formula; space group; system; method; formation energy [eV/atom]
KCu4P2; R-3m; NSP calculation; r2SCAN meta-GGA; -0.26
Cu11Mn13O32; R3; -; r²SCAN+U; -1.50
TaCu3; P4/mmm; -; r2SCAN meta-GGA; 0.09
Ti2Cr3Pt3; Pmmm; -; r2SCAN meta-GGA; -0.59
Ti2ZnN; P63/mmc; -; r2SCAN meta-GGA; -1.14
Ca5SeS4; I4/mmm; -; r2SCAN meta-GGA; -2.42
Mo2Te3Se; P3m1; -; r²SCAN+rVV10; -0.40
CaY2Te2Se2; P2/m; -; r2SCAN meta-GGA; -1.98
AgCuCdSiS4; I-4; -; HSE06+D3; -0.59
double perovskite Ba2YSbO6; -; -; r2SCAN meta-GGA; -2.95
Sr3P6O6N8; P-3; -; r2SCAN meta-GGA; -1.78
Ti2Pd2Cu; Cmcm; NSP calculation; r2SCAN meta-GGA; -0.45